Simulation summary

| Compound | Case | Method | Remark | Energy of the solute at its most stable segregation site minus that on a substitutional site in bulk WSi2 [eV] |
|---|---|---|---|---|
| substitutional Al on W sites at the (103)[010] symmetric tilt grain boundary of C11b-WSi2 | area per solute atom of 1.00 nm² | DFT-r2SCAN | not checked against measurements | -1.08 |